formula  space group  case  functional  result
Ba$_3$Mg$_2$Ga$_4$  C2/m  -  r2SCAN meta-GGA  closest Ga–Ga contact distance 2.52 Å; shortest Mg–Ga bond length 2.70 Å; shortest Ba–Ga bond length 3.53 Å
tetragonal NbP (001) on B3 AlSb (110)  -  -  r²SCAN+rVV10  interface dipole potential 0.00 eV
RuPd2Pt  P4mm  -  r2SCAN meta-GGA  EFG V$_{zz}$ (Pt) -0.98 ×10²¹ V/m²; EFG asymmetry (Pt) 0.00
NaAg2UCl8  P-1  -  r²SCAN+U shifted to the HSE06 gap  optical absorption coefficient for vertical transitions at a wavelength of 589 nm 6.3 per μm
Bi(SO4)F  C2/m  holes  HSE06 + spin-orbit coupling  S at carrier concentration 1e+18 cm⁻³ and T = 900 K 751 uV/K; S at carrier concentration 1e+19 cm⁻³ and T = 900 K 553 uV/K; S at carrier concentration 1e+20 cm⁻³ and T = 900 K 354 uV/K; S at carrier concentration 1e+21 cm⁻³ and T = 900 K 158 uV/K
La$_6$Co$_2$Ir  P-31m  -  r²SCAN+rVV10  elastic anisotropy index Aᵁ 3.5
Li$_6$Ru$_2$O$_7$  P-1  -  r²SCAN shifted to the HSE06 gap  optical absorption coefficient for vertical transitions at a wavelength of 589 nm 35 per μm
AuInGa  P4/nmm  197Au Mössbauer spectrum  r2SCAN meta-GGA  nuclear quadrupole splitting of Au 0.16 mm/s; EFG V$_{zz}$ (Au) 1.47 ×10²¹ V/m²; EFG asymmetry (Au) 0.00